First-principles data

Formula & Space group & System & Theory & Remark & Result & lab value \\
\hline
L21 ZrNi$_2$In & - & - & HSE06 & - & calculated bandgap energy 0.00 eV & - \\
Mg3CdTe3S & R3m & - & vdW-DF3-opt2 & - & E$_f$ -0.88 eV/atom & - \\
La$_2$Mn$_2$O$_3$S$_2$ & No. 139 & - & PBEsol & not the ground state & lowest zone-centre optic mode frequency (negative when imaginary) 69.87 cm⁻¹ & - \\
PbCd$_3$S$_4$ & No. 121 & - & HSE06+BSE & - & binding energy E$_b$ of the lowest-energy direct exciton 0.357 eV; optical gap (lowest bright exciton) 2.573 eV & - \\
ScGa$_2$AlN$_4$ & No. 115 & - & MACE-MPA-0 (machine-learned potential) & - & mean atomic volume 12.1 Å³/atom & - \\
lutetium monoxide & No. 194 & - & optB86b-vdW & - & mean atomic volume 13.0 Å³/atom & - \\
zinc molybdate & No. 14 & - & HSE06 & - & E$_f$ -1.85 eV/atom & ZnMoO4 (P-1): formation enthalpy -1139.7 kJ/mol, or -1.9687 eV/atom \\
MnRh$_2$Al$_3$ & No. 123 & - & PBEsol & - & magnetic moment per atom 0.27 Bohr magnetons per atom & - \\
Pb$_2$Ti$_3$O$_8$ & No. 12 & ε$_{biax}$ = +1% in the (010) plane & r2SCAN & - & strain-induced change in total energy 1.156 meV atom⁻¹; mean in-plane stress σ$_∥$ (positive = tensile) 1.325 GPa & - \\
Sr$_6$Ir$_3$Zn$_2$Cd & No. 8 & - & AM05 & doubtful: it includes the strain energy of another functional's geometry & E$_f$ -0.17 eV/atom & - \\
BaNi$_2$Ga$_2$ & No. 139 & - & PBEsol & - & mean atomic volume 18.4 Å³/atom & - \\
Sn5Se3Te2 & C2/m & - & PET-OMAD-S (machine-learned potential) & - & G$_{VRH}$ 20.90 GPa; Young's modulus (Voigt–Reuss–Hill average) 54.76 GPa; Poisson's ratio (Hill) 0.310; polycrystalline longitudinal sound velocity 3.442 km/s; S-wave velocity of the polycrystalline material 1.806 km/s; elastic-constant Debye temperature T$_D$ 197.7 K & - \\
Hf$_2$TaV$_3$N$_6$ & No. 155 & - & r2SCAN & - & mean atomic volume 9.9 Å³/atom & - \\
Ba$_2$SrCa$_3$Mg$_6$ & No. 12 & - & r2SCAN & - & bulk modulus 20 GPa & - \\
NaAlS$_2$ & No. 115 & - & PBEsol & - & total (electronic + ionic) dielectric constant 6.5 & - \\
Zr$_3$PtSe$_8$ & No. 164 & - & HSE06+D3(BJ) & doubtful: the gap is so narrow that the bands may be crossed or inverted & calculated bandgap energy 0.09 eV & - \\